1. InSbSTe2, atomically thin sheet: DFT (PBE) average nearest-neighbor distance ⟨dNN⟩ 2.877 Å, distance between the outermost atomic planes 6.981 Å, unit-cell edge length a 4.146 Å, avg. NN distance at the In site (3 neighbors) 2.636 Å